DFT results

- hydroxylated α-cristobalite SiO2(101) with 4.9 single silanols per nm², reaction O-Fe(iPr-amd)* + H2O + H2O → O-Fe(OH)* + HiPr-amd + H2O (co-reactant's ligand exchange; following O-H* + Fe(iPr-amd)2 → O-Fe(iPr-amd)* + HiPr-amd; the grafted Fe is bonded to one O and one OH of the surface; iPr-amd = N,N'-diisopropylacetamidinato), 1.63 nm² cell: rev-vdW-DF2//r2SCAN+rVV10 (remark: not checked against measurements) co-adsorption energy of both molecules before reaction (negative if bound) -1.24 eV, reaction energy (from the separated reactants to the separated products) 0.57 eV, reaction energy (from the separated reactants to the separated products, at the best site found) 0.34 eV, reaction energy (from the separated reactants to the adsorbed products, before desorption) -1.34 eV, desorption energy of both gaseous products 1.91 eV
- β-phase Si3N4 (0001) surface functionalized with NH2 at 6.0 groups/nm² and NH at 6.0 groups/nm², etch step (*N)HfF3 + HF(g) + H2O(g) → *NH + HfF4(g) + H2O(g) (HF breaking the last Hf-N back bond, with H2O as the proton's relay; once the site has reacted with 2 HF; Hf in place of the reacting Si atom; the site also has a dative bond to *NH2), 1.50 nm² cell: HSE06-D3(BJ)//r2SCAN+rVV10 with a ωB97M-V cluster correction (remark: not checked against measurements) co-adsorption energy of both molecules before reaction (negative if bound) -1.44 eV, reaction energy (from the separated reactants to the separated products) 0.70 eV, reaction energy (from the separated reactants to the adsorbed products, before desorption) -2.03 eV, desorption energy of both gaseous products 2.74 eV
- Ge(110):H (1 H per top Ge), etch step (*Ge)Ge(OH)3 + H2O(g) + NH3(g) → *GeH + Ge(OH)4(g) + NH3(g) (H2O breaking the last Ge-Ge back bond, with NH3 as the proton's relay; once the site has reacted with 2 H2O), 1.36 nm² cell: rev-vdW-DF2//r2SCAN+rVV10 (remark: not checked against measurements) co-adsorption energy of both molecules before reaction (negative if bound) -0.98 eV
- amorphous Si2N2O with 1.7 NH2, 3.4 OH and 3.4 NH per nm², etch step (*NH)2(*O)SiF + HF(g) + NH3(g) → (*NH)(*O)SiF2 + *NH2 + NH3(g) (HF breaking the Si-N back bond, with NH3 as the proton's relay), at the Si that starts bonded to F at 1.59, O at 1.64, N at 1.69 and N at 1.71 Å, whose 1.71 Å bond breaks, 1.18 nm² cell: rev-vdW-DF2//r2SCAN+rVV10 (remark: not checked against measurements; a proton is already shared or passed in the adsorbed state; one patch of a glass that a learned potential made; one site of one small amorphous model; the surface is metastable, as it has a lower form) co-adsorption energy of both molecules before reaction (negative if bound) -1.58 eV
- zinc-blende ZnS(110) with one H2S per top-layer Zn, one third dissociated into SH and H, etch step *Zn + *SH + HF(g) + NH3(g) → *Zn-F + H2S(g) + NH3(g) (HF turning SH into H2S, with NH3 as the proton's relay), 1.22 nm² cell: rev-vdW-DF2//r2SCAN+rVV10 (remark: not checked against measurements) co-adsorption energy of both molecules before reaction (negative if bound) -1.26 eV, reaction energy (from the separated reactants to the separated products) 0.08 eV
- fluorinated anatase TiO2(101), with 5.2 terminal F and 5.2 bridging F per nm², etch step *TiF2 + *O + HF(g) + H2O(g) → *TiF2-F + *O-H + H2O(g), where F is shared with Ti (HF splitting its H-F bond over TiF2 and O, with H2O as the proton's relay), 1.16 nm² cell: ωB97M-V//r2SCAN+rVV10 (remark: not checked against measurements) co-adsorption energy of both molecules before reaction (negative if bound) -0.72 eV, reaction energy (from the separated reactants to the separated products) 0.60 eV
- 4H-SiC(000-1), with one H on each top C atom, etch step (*Si)3CH + HF(g) + H2O(g) → (*Si)3CF + H2(g) + H2O(g) (HF replacing H, with H2O as the proton's relay), 0.98 nm² cell: RPBE//r2SCAN+rVV10 (remark: not checked against measurements; on the hexagonally stacked one of this polytype's two terraces) co-adsorption energy of both molecules before reaction (negative if bound) -0.26 eV, reaction energy (from the separated reactants to the separated products) 1.44 eV
- GaN(10-10), with one NH2 on each top Ga and one H on each top N, etch step *Ga + *NH2 + HF(g) + NH3(g) → *Ga-F + NH3(g) + NH3(g) (HF turning NH2 into NH3, with NH3 as the proton's relay), 0.99 nm² cell: rev-vdW-DF2//r2SCAN+rVV10 (remark: not checked against measurements) co-adsorption energy of both molecules before reaction (negative if bound) -1.10 eV, reaction energy (from the separated reactants to the separated products) -0.90 eV, reaction energy (from the separated reactants to the adsorbed products, before desorption) -1.00 eV, desorption energy of both gaseous products 0.10 eV
- Si(100)-(2×1), with one NH2 and one H on each dimer, and every NH2 on the same side of the row, etch step (*Si)2(*SiH)Si(NH2) + HF(g) + H2O(g) → (*Si)(*SiH)SiF(NH2) + *SiH + H2O(g) (HF breaking the Si-Si back bond, with H2O as the proton's relay), 1.18 nm² cell: HSE06-D3(BJ)//r2SCAN+rVV10 with a ωB97M-V cluster correction (remark: not checked against measurements) co-adsorption energy of both molecules before reaction (negative if bound) -1.28 eV